DFT results

one N atom replacing one O atom in amorphous In-Ga-Zn oxide (In:Ga:Zn atomic ratio 2:1:1), n-type limit (E_F at the CBM), chemical potentials set by ½N2 and ½O2, original first shell of the O site: Zn at 1.94 Å, In at 2.12, 2.14 and 2.19 Å
functional: DD-PBE0
remark: a learned potential made the glass; not checked against measurements, and a related check on crystals missed; a single hole may be bound too weakly; one site in one model
formation energy (charge 0): 5.15 eV

O_i in a-In-Zn-O (In:Zn = 1:1), site geometry at q = 0: peroxide, O(1)–Zn 2.12 Å, O(1)–In 2.19 Å, O(2)–In 2.25, 2.34, 2.55 Å, E_F = E_C, ½O2 reference
functional: DFT-r2SCAN
remark: a learned potential made the glass; not checked against measurements, and a related check on crystals missed; one site in one model
formation energy (charge 0): 0.47 eV

cyclo[C(CH(CH3)2)CH(O)CHC(CH3)CHCH] adsorbed on Ru(0001)
functional: r²SCAN+rVV10//rev-vdW-DF2
remark: the same calculation in rev-vdW-DF2 missed its lab check
formation energy (against CH4(g), H2O(g) and H2(g)): 7.44 eV

Al(N(CH3)3) adsorbed on Al/Co-terminated CoAl(110)
functional: RPBE//rev-vdW-DF2
remark: the same calculation in rev-vdW-DF2 missed its lab check
formation energy (against Al(s), CH4(g), NH3(g) and H2(g)): 1.92 eV

SiClCH3 adsorbed on Si-terminated NbSi2(10-12)
functional: RPBE//rev-vdW-DF2
remark: the same calculation in rev-vdW-DF2 missed its lab check
formation energy (against CH4(g), SiH4(g), HCl(g) and H2(g)): -0.47 eV

CF3C(O)CO adsorbed on Rh(211)
functional: r²SCAN+rVV10//rev-vdW-DF2
remark: the same calculation in rev-vdW-DF2 missed its lab check; the slab's lower magnetic state isn't used
formation energy (against H2O(g), CH4(g), HF(g) and H2(g)): 5.31 eV

interstitial H near the monoclinic ZrO2(001)/amorphous SiO2 interface, 4.7 Å into the monoclinic ZrO2 from interface 1, bonded to 1 O at charge +1, bonded to 3 Zr at charge -1, Fermi level at the VBM of monoclinic ZrO2, against H2 molecules
functional: DFT-HSE06
remark: one site in one model; the H stays a proton, with its electrons on the stack's own atoms; not checked against measurements
formation energy (charge 0): 2.21 eV

adsorbed P atom on Ir(211)
functional: rev-vdW-DF2
remark: this method missed its lab check
formation energy (against PH3(g) and H2(g)): -2.80 eV

amorphous indium gallium zinc oxide (In:Ga:Zn = 2:1:3 in atomic ratio) with interstitial fluorine, at a site where it rests at charge -1 as a fluoride ion, with F bonded to Zn at 2.06 Å, In at 2.19 Å, Zn at 2.44 Å, In at 2.54 Å, Fermi level at the conduction band minimum, against ½F2
functional: DFT-r2SCAN
remark: a learned potential made the glass; not checked against measurements; one site in one model
formation energy (charge -1): -2.92 eV

one F atom replacing one O atom in amorphous In-Ga-Zn oxide (In:Ga:Zn atomic ratio 3:1:1), relative to half a molecule each of F2 and O2, electron chemical potential at the CBM, O site with original nearest neighbours Zn at 2.00, 2.06 Å and In at 2.12, 2.21 Å
functional: DFT-HSE06
remark: a learned potential made the glass; not checked against measurements; one site in one model
formation energy (charge +1): -1.14 eV

amorphous indium gallium oxide (2:1 In:Ga) with one O replaced by F, n-type limit (E_F at the CBM), chemical potentials set by ½F2 and ½O2, original first shell of the O site: Ga at 1.90 Å, In at 2.14, 2.20 and 2.43 Å
functional: DFT-r2SCAN
remark: a learned potential made the glass; not checked against measurements; one site in one model
formation energy (charge +1): -1.43 eV

surface-bound SiH2Br on (210)-oriented TiSi (silicon termination, axial lengths b < c < a)
functional: r²SCAN+rVV10//rev-vdW-DF2
remark: the same calculation in rev-vdW-DF2 missed its lab check
formation energy (against SiH4(g), HBr(g) and H2(g)): -2.07 eV